AgBaMg (I4/mmm, tetragonal), (100) facet, 9.4 Å thick film by N12 (remark: doubtful) -> D(E) averaged from about 0.2 eV below to about 0.2 eV above EF 0.718 states/eV per atom
NbRh₅, (100)-oriented film, ~8 Å thick by r2SCAN meta-GGA -> D(E) averaged from about 0.2 eV below to about 0.2 eV above EF 1.266 states/eV per atom
Co8Ge (I4/mmm), neutral C interstitial, 27-atom cell, Ge-rich by DFT (PBEsol) -> E_f 0.42 eV
Ag3AsS4 (Pmn21), Ge substituting for As, 1 in 4 by r2SCAN meta-GGA -> a-axis length 7.799 Å, b 6.979 Å, unit-cell edge length c 6.622 Å, mean distance between the dopant and its 4 nearest neighbours 2.225 Å, volume change per atom -0.366 %
Ag₂CdS₃SiTe (Cm, monoclinic), (010) facet, 7.9 Å thick film by HSE06 hybrid DFT -> electron affinity 3.89 eV
Ni₄YZn₈ (C2/m, monoclinic) by optPBE-vdW -> D(E) averaged from about 0.4 eV below to about 0.4 eV above EF 0.520 states/eV per atom
Ag2GeSeTe2 (Cm), B substituting for Ge, 1 in 6 by HSE06 hybrid DFT -> ΔE_sub 1.48 eV
K4BeAs2 (R-3m), Te substituting for As, 1 in 8 by DFT (PBEsol) -> ΔE_sub -0.08 eV